Task: estimate the r²SCAN result for Ti6NbMo2 [P-3m1].
Answer: ε_2^inter(0.5 eV) 121, ε_2^inter(0.75 eV) 67, ε_2^inter(1 eV) 47, ε_2^inter(1.25 eV) 40, ε_2^inter(1.5 eV) 34 and ε_2^inter(2 eV) 22

Task: estimate the HSE result for CeYTe3 [Cmcm].
Answer: calculated smallest direct band-gap energy E_g,dir 1.16 eV

Task: estimate the r2SCAN+rVV10 result for Fr3RbNa2Bi2 [P3m1].
Answer: electron band mass 0.10 m_0

Task: estimate the HSE result for C20H30N8O8 [P-1].
Answer: calculated VBM–CBM gap 3.12 eV

Task: estimate the r2SCAN+rVV10 shifted to the HSE06 gap result for Rb2Ag2ThSe4 [C2/m].
Answer: static refractive index n(0) 2.41, high-frequency dielectric constant 5.82, refractive index at 589 nm 2.63, long-wavelength birefringence 0.141, optical birefringence at 589 nm 0.221 and energy at which direct absorption first reaches 1 per micrometre 2.43 eV

Q: What does r²SCAN give for KTlMgF4 [I4mm]?
A: The n-type DOS effective mass is 3.1 m_0, the effective density of states for electrons at room temperature is 1.4e+20 cm⁻³, the energy separation to the next conduction band is 1.65 eV, the valence-band hole effective mass is 1.2 m_0, the hole DOS effective mass is 4.8 m_0 and the N_V (300 K) is 2.6e+20 cm⁻³.

Q: What does r2SCAN+rVV10 give for SnI2 [C2/m]?
A: The conduction-band mass along the layers is 0.35 m_0, the n-type DOS effective mass is 0.45 m_0, the effective density of states for electrons at room temperature is 7.6e+18 cm⁻³, the energy separation to the next conduction band is 0.38 eV, the valence-band hole effective mass is 0.71 m_0 and the effective mass of holes within the layers is 0.64 m_0.

Q: What does r2SCAN+U+rVV10 give for Ag3WCl8 [C222]?
A: The magnitude of the W spin magnetic moment with spin-orbit coupling is 0.62 μB and the total spin magnetization with SOC is 0.97 μB per formula unit.

Q: What does r²SCAN give for Y2Ni3Si2 [C2/m]?
A: The rigidity modulus is 56.7 GPa, the Young modulus is 147 GPa, the Poisson's ratio σ is 0.29, the volumetric mass density is 6.05 g/cm3, the bulk modulus is 118 GPa and the universal elastic anisotropy (A_U) is 0.77.

Task: estimate the r²SCAN result for Ni2ZnGa2 [P4/mbm].
Answer: unscreened plasma energy of the conduction electrons 5.04 eV, lowest principal unscreened plasma frequency 4.79 eV, lowest plasmon energy ħω_pl 13.91 eV, Q_LSP (−ε′/ε″) at 633 nm 0.14, solar absorptance of an opaque sample 42 % and light transmittance τ_v of a 10 nm layer 21 %

Task: estimate the r2SCAN+rVV10 result for Sr3Bi4 [Cmcm].
Answer: per-atom electron population of the occupied Bi(6s) states 1.9, Bi 6s-band center vs. E_F (occupied states) -10.79 eV, per-atom electron population of the occupied Bi(6p) states 4.0 and Bi 6p-band center vs. E_F (occupied states) -2.29 eV

Task: estimate the r2SCAN+rVV10 result for AgBi2SnSe5 [Cmc21].
Answer: ΔE_f -0.31 eV/atom